Computed values

Interstitial Fe in monoclinic HfO2 [P21/c] (with the pure elements as reservoirs) was studied in HSE (remark: a lower state may be missing; a hybrid suits this metal reservoir poorly; not checked against measurements), where its formation energy with Fermi level at valence band top (charge 0) equals 4.22 eV, its formation energy with Fermi level at valence band top (charge -1) equals 9.31 eV and its formation energy with Fermi level at valence band top (charge -2) equals 14.99 eV.
Na on Ga's site in wurtzite GaN [P63mc] (in the growth that favours it most, with chemical potentials relative to the elements of -0.15 eV for Na and -0.27 eV for Ga) was studied in r2SCAN with HSE06 band edges (remark: not checked against measurements), where its formation energy with Fermi level at valence band top (charge -2) equals 7.49 eV and its formation energy with Fermi level in mid gap equals 4.28 eV.